{"compound": "trigonal ZnSn2S3", "space_group": "P3m1, trigonal", "method": "MACE-MPA-0 (machine-learned potential)", "remark": "without LO-TO splitting", "highest optical phonon frequency at Γ [1/cm]": 296}